First-principles data

α-quartz GeO2 (space group No. 152), pair made of a substitutional Hf impurity at the Ge site and a vacant O site, charge +1, spin 1/2, about C1 symmetry, nucleus: Ge with 4 O at 1.73 to 1.75 Å, 3.19 Å from the atom with the most spin by PBEsol on HSE06 geometries (remark: this charge is never the stable one) -> nuclear quadrupole coupling constant CQ of ⁷³Ge 7.69 MHz, N↑ − N↓ in the atom's Voronoi cell 0.015 electrons